Computed values

the bond scission of adsorbed CH3CHCH2 that gives CH3CHCH* and H* on cobalt (0001) was studied in rev-vdW-DF2, where its breaking C-H bond distance at the TS equals 1.67 Å, its transition-state imaginary-mode wavenumber with immobile slab atoms, sign dropped equals 778 cm⁻¹, its total net Bader charge of the adsorbed species in the TS geometry equals -0.44 e and its zero-point energy correction to the forward activation energy equals -0.15 eV.
Within r2SCAN-D4//ωB97X-D3(BJ), the gas-phase abstraction Pt(MeCp)(CH3)3 + CH3 → Pt(MeCp)(CH2)(CH3)2 + CH4 (remark: the same calculation in ωB97M-V missed its lab check on transition metals' reaction enthalpies) is found to have a molar reaction enthalpy ΔrH at T = 298 K of -25.2 kJ mol⁻¹.